Simulation summary

VCrLi$_{4}$Te$_{2}$O$_{12}$ (No. 1) was studied in r²SCAN, where its on-site magnetic moment m_Cr equals 2.35 μ_B and its on-site magnetic moment m_V equals 0.04 μ_B.

Within r²SCAN, intermetallic La$_{7}$Pt$_{5}$ (No. 12) is found to have a La 5d PDOS at E$_{F}$ (states/eV/La atom) of 0.87, a La 4f PDOS at E$_{F}$ (states/eV/La atom) of 0.099 and a Pt 5d PDOS at E$_{F}$ (states/eV/Pt atom) of 0.078.

intermetallic Zr$_{2}$RhGa$_{8}$ (No. 123) was studied in r²SCAN, where its electronic DOS at the Fermi energy equals 0.34 per eV per atom.

Within HSE, ScGaAl2O6 (C2/c) is found to have a calculated band-gap energy of 5.64 eV.